Q: What does r2SCAN+rVV10 give for BaPbSc (space group I4/mmm, No. 139) (face: (0 0 1))?
A: The share of the equilibrium shape on {001} is 50 %.

Task: estimate the r2SCAN result for ThNCl (space group P4/nmm) (face: (0 0 1)).
Answer: share of the equilibrium shape on {001} 64 %

Q: What does r2SCAN+rVV10 give for Br₂EuF₂Sr (space group P4mm, No. 99)?
A: The share of the equilibrium shape on {001} is 49 %.

Q: What does r2SCAN give for PbFCl-type EuOCl (space group P4/nmm)?
A: The share of the equilibrium shape on {001} is 67 %.

Task: estimate the r2SCAN+rVV10 result for Te₄TlY (space group P4/nbm, No. 125) (face: (0 0 1)).
Answer: share of the equilibrium shape on {001} 37 %